formula  symmetry  case  functional  calculated Eg [eV]
SrCuCl4  I4/mcm  -  r2SCANh  1.9
Pt3TeS3Se2  P3m1  -1% biaxial strain in the (0001) plane  OFR2  0.0